Computed values

According to DFT (PBEsol), Sr2OCl2 (Cmmm) has an electron band mass of 0.60 m_e. At the DFT (PBEsol) level, tetragonal Cs2SiCl2F4 (I4/mmm, no. 139) shows an electron band mass of 0.50 m_e. At the DFT (PBEsol) level, rhombohedral Zr3Si3N8 (R3, no. 146) shows an electron band mass of 1.07 m_e. At the RPBE level, Cd4SeTe3 (P3m1) shows an electron band mass of 0.05 m_e. At the PBE+D3(BJ) level, orthorhombic NaPBr4 (Cmcm, no. 63) shows an electron band mass of 1.26 m_e. According to DFT (r2SCAN), rhombohedral Na2Hf3Cl8 (R3m, no. 160) (+4.5% biaxial strain parallel to (11-20), zero out-of-plane strain) has an electron band mass of 1.08 m_e. According to RPBE, KCaF3 (Pm-3m) has an electron band mass of 0.59 m_e. According to DFT (LDA), tetragonal Pb2HfZrO6 (P4/mmm, no. 123) (remark: doubtful) has an electron band mass of 0.27 m_e. According to SCAN, monoclinic SnCSi2O8 (C2, no. 5) has an electron band mass of 0.66 m_e. At the DFT (PBE) level, tetragonal Pb2TiSnO6 (I4mm, no. 107) (at 3 gigapascals) (remark: doubtful: the cell's symmetry or starting geometry may have kept it from a lower structure) shows an electron band mass of 0.56 m_e. At the TPSS level, hexagonal ZrSiC2 (P6_3mc, no. 186) shows an electron band mass of 0.45 m_e. At the PBE+D3(BJ) level, rhombohedral InGaZnO4 (R3m, no. 160) (-3% strain along [11-20], no Poisson relaxation) shows an electron band mass of 0.20 m_e. As measured, unstrained InGaZnO4 (amorphous) has an electron mass of 0.34 m_e.